DFT results

diamond-cubic Ge (No. 227), B_Ge-V_Ge, at the measured lattice, charge 0, spin 1/2, about Cs symmetry, nucleus: Ge with 3 Ge at 2.47 to 2.54 Å, 3.61 Å from the atom with the most spin, mean of 2 alike by r2SCAN on HSE06 geometries (remark: sensitive to the k-mesh; rough, as it's sensitive to the k-mesh; the isotropic part lacks core polarization) => isotropic ⁷³Ge hyperfine constant -33.8 MHz, anisotropic ⁷³Ge hyperfine coupling constant b (A∥ = a + 2b) -1.13 MHz